Calculated properties

Al-site In in ordered AlSb0.5As0.5 (P-4m2) (1 in 16) was studied in PET-OMAD-S (machine-learned potential), where its ΔE_sub equals 0.31 eV. Within DFT-r2SCAN, O-site Cl in α-Cr2O3 (1 in 24) (remark: doubtful: it includes the strain energy of another functional's geometry) is found to have a ΔE_sub of 5.48 eV. Within r2SCAN+D3(BJ)-ATM, O-site N (next to 2 Ta) in TaNbO5 (tantalum niobium oxide) (Pm) (1 in 20) (remark: doubtful: it includes the strain energy of another functional's geometry) is found to have a ΔE_sub of 5.28 eV. Within r2SCAN+rVV10, Ba-site Pb in BaCaTi2O6 (barium calcium titanium oxide) (Amm2) (1 in 4) is found to have a ΔE_sub of 4.39 eV. Within DFT-PBE, Hf-site Ta in PtHfS2Se2 (Imm2) (1 in 4) is found to have a ΔE_sub of 1.53 eV. Within DFT-PBE, Zn substituting for Ni (site 3 of 3) in Ni5Te8 (P-3m1) (1 in 10) (remark: doubtful) is found to have a ΔE_sub of 0.66 eV. Within DFT-PBEsol, Na-site Cu in Na2Nb4O11 (sodium niobium oxide) (C2/m) (1 in 4) is found to have a ΔE_sub of 3.24 eV. Se-site As in a sheet of GeSSe (1 in 12) was studied in DFT (LDA) (remark: doubtful: it includes the strain energy of another functional's geometry), where its ΔE_sub equals 1.08 eV. Ga-site Zn (site 3 of 4) in ordered In0.5Ga0.5Se (Pm) (1 in 8) was studied in r2SCAN+D4 (remark: doubtful: it includes the strain energy of another functional's geometry), where its ΔE_sub equals 0.65 eV. Within r2SCAN+D3(BJ), Ge substituting for P (site 3 of 3) in In3Al4P3As4 (R3m) (1 in 12) (remark: doubtful) is found to have a ΔE_sub of 1.83 eV. Within SevenNet-0 (machine-learned potential), Ru-site Co in marcasite-type RuP2 (Pnnm) (1 in 8) is found to have a ΔE_sub of 0.13 eV. Sb substituting for Te in Ga2TeSe (P-6m2) (1 in 8) was studied in PBE+D3 (remark: doubtful: it includes the strain energy of another functional's geometry), where its ΔE_sub equals 1.41 eV.